Computed values

1. AsSc₂Se (R-3m): r2SCAN+rVV10 average volume per atom 20.3 Å³/atom